Calculated properties

| Formula | Symmetry | Case | Method | Remark | Result |
|---|---|---|---|---|---|
| InGa3BP5 | R3m | (11-20) surface, 5.7 Å film | HISS | doubtful: the cells may differ in a second way, such as a distortion that only some of them made, so their differences needn't come from the stated change | computed E$_g$^dir 0.974 eV |
| Sr-Ag-Bi compound SrAgBi | P6$_3$mc | - | HISS | - | computed E$_g$^dir 0.461 eV |
| titanium tin oxide Ti$_2$SnO$_6$ | P$\bar{3}$1m | (11$\bar{2}$0) surface, film 10.0 angstroms in thickness | HSE06 hybrid DFT | - | computed E$_g$^dir 4.018 eV |
| indium gallium aluminum telluride In$_2$GaAlTe$_4$ | I$\bar{4}$2m | - | HISS | - | computed E$_g$^dir 0.371 eV; harmonic mean of the directional hole effective masses 0.292 mₑ |